crystal, space group, case, theory, hole eff. mass (directional harmonic avg.) [m_0], experiment
α-SnSe, Pnma, +2.4% biaxial strain in the (100) plane, GLLB-SC, 0.344, "unstrained SnSe (orthorhombic, Pnma): hole mass = 0.15 m_e (density-of-states)"
In2Ga2AlN5, C2221, -0.5% uniaxial strain along [010], TASK, 0.424, -